DFT results

Compound & Space group & Case & Functional & Remark & Result \\
\hline
half-Heusler LuNiSb & - & +3.6% biaxial strain in the (111) plane & PBE0 & - & computed band gap 0.75 eV \\
hexagonal CuBi & P6₃/mmc, no. 194 & +3.6% uniaxial strain along [1-100] & PBEsol & without LO-TO splitting & maximum zone-center phonon frequency (no LO-TO splitting) 207 cm-1 \\
orthorhombic TaNbN₂ & Imm2, no. 44 & - & PBE & - & E_f -1.13 eV per atom \\
TiTaCN & R3m & at 6 GPa & LDA & - & volume per atom 9.9 Å^3/atom \\
cubic GaMn & Pm3̄m, no. 221 & - & PBEsol & not the ground state; doubtful & density of states within about 0.4 eV of the Fermi energy 1.387 states/eV per atom \\
rhombohedral NbTaCSi & R3m, no. 160 & - & SevenNet-l3i5 (machine-learned potential) & without LO-TO splitting & maximum zone-center phonon frequency (no LO-TO splitting) 549 cm-1 \\
wurtzite SiGe & - & -2.4% uniaxial strain along [0001] & Tersoff (force field) & - & frequency of the lowest Γ-point optical mode (negative values denote imaginary frequencies) 120.6 cm-1 \\
TaVN2 & P-3m1 & - & LDA & - & density of states within about 0.2 eV of the Fermi energy 0.435 states/eV per atom; average electron speed at the Fermi level 2.866 10⁵ m/s \\